{"formula": "H-passivated Si0.5Ge0.5(100)-2×1 (1 H/dimer atom) at an added O coverage of 3.3 atoms nm⁻²", "case": "reaction O(g) → O(surface), 1.23 nm² slab cell", "xc": "r²SCAN+rVV10", "remark": "this method missed its lab check on metals; a rebuilt layer, which a real surface needn't reach; one random arrangement of the alloy", "mean reaction energy (from zero up to this coverage) [eV]": -6.69}
{"formula": "aqueous equilibrium [WO3(OH)]⁻ + C2H4O2 + H2O ⇌ [WO2(C2H3O2)(OH)2(H2O)]⁻", "case": "ligand, in any protonation state: acetate", "xc": "PBE0-D3(BJ)/SMD//B3LYP-D4 with no outer waters", "remark": "not checked against measurements, and ωB97M-V/SMD's mean absolute error on binding constants is 8.1 log units", "log10 of the equilibrium constant at 25 °C": -1.8}
{"formula": "BaTiO3 (perovskite, 8 f.u.) with Ta-for-Ti substitution (×2) and Ba vacancy (×1)", "case": "lowest in energy of the arrangements tried, relaxed to σ_ij = 0, Cm space group", "xc": "r²SCAN+rVV10", "remark": "not checked against measurements", "computed band gap [eV]": 2.33}
{"formula": "adsorbate-free Si(001)-(2×1)", "case": "reaction PH2C(CH3)3(g) → PHC(CH3)3* + H* (dissociative adsorption) at neighbouring atoms of two dimers in one row (bare Si and bare Si), in-plane supercell area 2.36 nm²", "xc": "RPBE//r²SCAN+rVV10", "remark": "not checked against measurements; the path was followed in a higher electronic state", "reaction energy (from the separated reactants to the product) [eV]": -1.16}
{"formula": "antiferrodistortive strontium titanate", "case": "Cu substituting for Ti (Cu_Ti), charge -2, spin 1/2, about C1 symmetry, nucleus: O with 1 Ti at 1.80 Å, 1 Cu at 2.07 Å and 4 Sr at 2.60 to 2.87 Å, 2.07 Å from the atom with the most spin", "xc": "r²SCAN on HSE06 geometries", "remark": "some of the distortion may be the host's own", "quadrupole coupling eQVzz/h of ¹⁷O [MHz]": -0.90, "net spin on the atom (in its Voronoi cell) [electrons]": 0.030}
{"formula": "hydroxyl-covered (0001) face of hexagonal La2O3 with an areal density of 10.0 OH nm⁻²", "case": "reaction O-H* + O-Hf(NMe2)3* → (O)2Hf(NMe2)2* + HNMe2 (later ligand exchange; following O-H* + Hf(NMe2)4 → O-Hf(NMe2)3* + HNMe2; the grafted Hf is bonded to one O and two OH of the surface), in-plane supercell area 1.20 nm²", "xc": "r²SCAN+rVV10", "remark": "not checked against measurements", "reaction energy (to the separated products) [eV]": 0.25, "reaction energy (to the adsorbed products, before desorption) [eV]": -0.48, "desorption energy of the gaseous product [eV]": 0.73}
{"formula": "ZnEt2 adsorbed on amorphous Al2O3 with 7.2 F per nm²", "case": "0.45 intact molecules per nm²", "xc": "rev-vdW-DF2//r²SCAN+rVV10", "remark": "not checked against measurements; one small patch, and a learned potential made the glass; the surface is metastable, as it has a lower form; at best metastable, as a reacted form is lower in r2SCAN+rVV10; a bond of the surface opens", "adsorption energy (negative if bound) [eV]": -0.83}
{"formula": "the reaction CCHCHCHCC* → CCCHCHCC* + H* on Mo(321)", "xc": "harmonic transition-state theory on r²SCAN+rVV10//rev-vdW-DF2", "remark": "the same calculation in rev-vdW-DF2 missed its lab check on barriers", "log10 of the forward rate constant in s⁻¹ (200 °C)": 4.2, "log10 of the forward rate constant in s⁻¹ (300 °C)": 5.8, "log10 of the forward rate constant in s⁻¹ (400 °C)": 7.0, "log10 of the backward rate constant in s⁻¹ (300 °C, per site at unit coverages)": 1.8}
{"formula": "amorphous HfO2 film surface with an areal OH density of 6.7/nm²", "case": "reaction HfCl4 → HfCl3* + Cl* at a full inhibitor layer of ethanethiol (bound by EtSH + OH* → C2H5S* + H2O; 3.3 per nm²), 1.19 nm² supercell, gas pressure 10 Pa", "xc": "transition-state theory on ωB97M-V//r²SCAN+rVV10", "remark": "not checked against measurements; from a constrained structure, not a true saddle; one patch of a glass that a learned potential made; the product can fall back, so it assumes a further step that takes 1 s; the top may be a constrained point on the way into the layer; with estimated vibrations", "log10 of the net rate per site in s⁻¹, ignoring competing reactions (150 °C)": -3.1, "log10 of the net rate per site in s⁻¹, ignoring competing reactions (250 °C)": -2.3, "log10 of the net rate per site in s⁻¹, ignoring competing reactions (350 °C)": -2.9}
{"formula": "wurtzite GaN with Li on 16.7% of the cation sites and Nb on 16.7% of the cation sites", "case": "stress-free, one quasi-random Ga32Li8Nb8N48 cell", "xc": "r²SCAN+rVV10", "remark": "the gap is narrow, which makes responses unsure", "effective polar phonon frequency (perpendicular to c) [cm-1]": 487, "effective polar phonon frequency (along c) [cm-1]": 399}
{"formula": "wurtzite-type Al0.75Sc0.25N containing Hf at 12.5% of cation sites and charge-balancing cation vacancies at 4.17% of cation sites", "case": "zero stress, single Al28Sc12Hf6N48 SQS, lowest-energy unconstrained switching path found, 48 f.u. reversed", "xc": "HSE06 on r²SCAN+rVV10 geometries", "remark": "not checked against measurements", "switching barrier [meV per formula unit]": 35.2}
{"formula": "the first transition state in the aqueous cleavage of the B-O bond of B(OH)2-OSi(OH)3 (a cluster model of borosilicate glass) by water (helped by acetic acid)", "case": "3 further explicit waters, etchant at 1 mol/L, associative path; at this point: B-O forms", "xc": "B3LYP-D4/C-PCM", "B-O distance (bond to the leaving group) [Å]": 1.414, "magnitude of the imaginary frequency [cm-1]": 210, "B-O distance (forming bond) [Å]": 1.997, "angle between the forming bond and the bond to the leaving group [degrees]": 101}
{"formula": "amorphous phase of In-Ga-Zn-O with 2:1:1 cation stoichiometry", "case": "Ga atom (bonded to 4 O; 3.83 Å from the defect) at interstitial H (charge +1; as a hydroxyl; nearest metals In at 2.4 Å, In at 2.5 Å, Ga at 2.6 Å, In at 2.8 Å and In at 3.0 Å)", "xc": "HSE06 on r²SCAN geometries", "remark": "such values missed their lab check; a learned potential made the glass", "quadrupole coupling C_Q of ⁷¹Ga [MHz]": 18.6}
{"formula": "C-doped Ge (Fd-3m, 2.0×10²⁰ cm⁻³, 0.463 at.% substitutional C)", "case": "periodic dopants in charge state q = 0, undoped lattice parameters from r2SCAN, w/o SOC, CB edge taken as E_c(L)", "xc": "DFT-r2SCAN", "remark": "not checked against measurements", "energy of the conduction valley at Γ relative to the band edge (undoped host) [eV]": -0.061, "change on doping in the energy of the conduction valley at Γ relative to the band edge [eV]": -0.123, "energy of the conduction valley at 0.81 of the way from Γ to X relative to the band edge (undoped host) [eV]": 0.346, "change on doping in the energy of the conduction valley at 0.81 of the way from Γ to X relative to the band edge [eV]": 0.022}
{"formula": "(2×2)-O/Ru(0001) (0.25 ML, hcp hollow)", "case": "surface Ru atom (bonded to H and 9 Ru; 1.2 Å below the adsorbate-free surface's top heavy atom) beside intact adsorbed SiMe4, adsorbate coverage of 0.99 per nm²", "xc": "RPBE ΔSCF on r²SCAN+rVV10 geometries", "remark": "its lab check passed, but had no case like this", "core-level Ru 3d5/2 binding energy (from the Fermi level, calibrated to one measured line) [eV]": 279.61, "core-level Ru 3d5/2 binding-energy shift (relative to the substrate's own line) [eV]": -0.39}
{"formula": "F-covered RuAl(110) (1.0 F/nm² on the terrace)", "case": "etch step *AlF + *F → AlF2(g) (the Al is an adatom, and takes F from the terrace), 1.00 nm² slab cell", "xc": "r²SCAN+rVV10", "remark": "r2SCAN+rVV10's magnetism here may be an artefact", "Al-F distance at the transition state (a bond that the reaction forms) [Å]": 2.55, "Al-F distance at the transition state (a bond that the reaction breaks) [Å]": 1.77, "Ru-F distance at the transition state (a bond that the reaction breaks, shorter of two) [Å]": 2.72, "Ru-F distance at the transition state (a bond that the reaction breaks, longer of two) [Å]": 2.74, "lower bound on the transition state's imaginary frequency [cm-1]": 165}
{"formula": "gaseous AsF3", "case": "name: arsenic trifluoride", "xc": "ωB97M-V//ωB97X-D3(BJ)", "change in the cation's energy on relaxing from the neutral's geometry [eV]": -0.47}
{"formula": "the aqueous cleavage of the Si-Si bond of SiH(SiH3)(OH)-SiH3 (a cluster model of silicon) by HF2⁻", "case": "3 further explicit waters, etchant at 1 mol/L, associative path", "xc": "PBE0-D3(BJ)/SMD//B3LYP-D4", "remark": "this method missed its lab check", "Gibbs energy barrier at 25 °C (largest rise from the reactants or any minimum reached first) [kJ/mol]": 65.1, "log10 of the Eyring rate per bond in s⁻¹ (25 °C, 1 mol/L of etchant)": 1.4}
{"formula": "fifth transition state in the aqueous cleavage of the Si-N bond of Si(NH2)3-NHSiH3 (a cluster model of silicon nitride) by H2SO4", "case": "3 further explicit waters, etchant at 1 mol/L, its parts already together, associative path; at this point: H transfer", "xc": "B3LYP-D4/C-PCM", "Si-N distance (bond to the leaving group) [Å]": 1.888, "magnitude of the imaginary frequency [cm-1]": 699}
{"formula": "(Cr_MoV_Te) pair in suspended monolayer 2H-MoTe2", "xc": "DFT-HSE06", "most stable charge with Fermi level in mid gap [e]": 0.00, "highest stable charge [e]": 1, "lowest stable charge [e]": -2}
{"formula": "bare Cu(111)", "case": "O atom (bonded to C; one of 4 alike) of intact adsorbed W(CO)6, coverage 1.14 per nm²", "xc": "r²SCAN on r²SCAN+rVV10 geometries", "remark": "at best metastable, as a reacted form is lower", "Bader charge of O (ground state) [e]": -1.12, "range of the initial-state O 1s shifts over the like atoms (highest less lowest) [eV]": 0.07}
{"formula": "SiCl3OH adsorbed on Mo/Si-terminated tetragonal MoSi2(110)", "xc": "r²SCAN+rVV10//rev-vdW-DF2", "remark": "the same calculation in rev-vdW-DF2 missed its lab check on binding energies", "harmonic free energy of adsorption at 10 Pa (200 °C) [eV]": -0.27, "harmonic free energy of adsorption at 10 Pa (300 °C) [eV]": -0.01, "harmonic free energy of adsorption at 10 Pa (400 °C) [eV]": 0.24}
{"formula": "the gas-phase reaction GeH3(SH) → GeH2 + H2S", "xc": "transition-state theory on ωB97M-V//PBE0-D3(BJ)", "remark": "not checked against measurements", "log10 of the high-pressure rate constant in s⁻¹ (200 °C)": -9.7, "log10 of the high-pressure rate constant in s⁻¹ (300 °C)": -5.6, "log10 of the high-pressure rate constant in s⁻¹ (400 °C)": -2.7}
{"formula": "β-Si3N4", "sg": "P63/m", "case": "Pd on Si's site, net spin 1 μB at charge -3 and 0 μB at charge -4", "xc": "HISS", "remark": "an unsure charge correction; such barriers missed their lab check, and real ones can be far lower", "classical capture barrier from the configuration-coordinate curves (electron capture at charge -3) [eV]": 0.05, "Marcus capture barrier (electron capture at charge -3) [eV]": 0.01, "Marcus capture barrier (hole capture at charge -4) [eV]": 2.47}
{"formula": "BCl3 adsorbed on bare C54-TiSi2(001)", "case": "coverage 0.64 per nm², intact", "xc": "r²SCAN+rVV10", "remark": "the thin slab distorts; the surface is metastable, as it has a lower form", "shortest bond from adsorbate Cl to surface Ti [Å]": 2.61, "shortest bond from adsorbate B to surface Si [Å]": 2.01, "largest change in B-Cl bond length on adsorption [Å]": 0.172}
{"formula": "gaseous MoCl3Br2", "case": "name: dibromotrichloromolybdenum", "xc": "CCSD(T)//ωB97X-D3(BJ)", "remark": "not checked against measurements", "vertical electron affinity [eV]": 3.68, "adiabatic electron affinity [eV]": 4.23, "anion vertical detachment energy [eV]": 4.28}
{"formula": "(101)[010] symmetric tilt grain boundary in C11b WSi2", "case": "24-site bicrystal, 3.2 Å wide at its narrowest, GBs every 12 Å, 450 eV basis cutoff, strained along the GB normal at 0 K with lateral lattice constants fixed, ε = 0 at the pristine bicrystal length, positive = tensile", "xc": "DFT-r2SCAN", "normal stress (at 15.75% strain) [GPa]": 41.2}
{"formula": "F⁺ fragment ion production via e⁻ + SiF(OH)2 → Si(OH)2 + F⁺ + 2e⁻ in the gas phase", "xc": "CCSD(T)//ωB97X-D3(BJ)", "remark": "not checked against measurements", "thermochemical threshold energy at 0 K [eV]": 21.87}
{"formula": "the gas-phase reaction SiH3(NSi2H6) → SiH2(NSi2H6) + H", "case": "NSi2H6: disilylamido", "xc": "PBE0-D3(BJ)", "bond dissociation enthalpy at 298 K [kJ/mol]": 362.3, "reaction entropy at 298 K and 1 bar [J/(mol K)]": 131}
{"formula": "a free-standing (100) film of 2 cation layers cut from body-centred tetragonal (P42/mnm) ZnO", "case": "indexed on a 5.5 × 5.5 × 3.3 Å cell, bare", "xc": "one-shot HSE06 on r²SCAN+rVV10 orbitals and geometries", "remark": "not checked against measurements; the k-mesh can miss a band edge", "electron affinity (from the bulk band edge, mean of both faces) [eV]": 4.26}
{"formula": "F_O in a stack of (010)-oriented m-HfO2 between (001)-oriented TiN electrodes", "case": "interface 1, m-HfO2 side, 9.9 Å from the electrode's surface plane, site bonded to 3 Hf, 9.4×10¹³ /cm²", "xc": "DFT-HSE06", "remark": "one site in one model", "charge state at the electrode's Fermi level [e]": 1, "number of Bader electrons that the electrode gains from the defect": 0.46, "length of the F atom's shortest bond, to Hf [Å]": 2.15, "Bader charge of the F atom [e]": -0.81}
{"formula": "uncovered (110) face of tungsten", "case": "reacted SiH4 (split into SiH3 (on W) and H (on W)), adsorbate coverage of 0.88 per nm²", "xc": "r²SCAN on r²SCAN+rVV10 geometries", "remark": "other products may be lower", "work function with the adsorbate [eV]": 4.72}